Calculated properties

Formula	Symmetry	Case	Theory	Remark	Result
(110)-oriented RhAsS surface	P213	8.1 Å film	r2SCAN	-	conduction band minimum below the vacuum level 4.5 eV
LaAl2Si2	P-3m1	neutral interstitial N, 45-atom cell, from the pure elements	r2SCAN+SOC	doubtful: it includes the strain energy of another functional's geometry	energy of formation -0.9 eV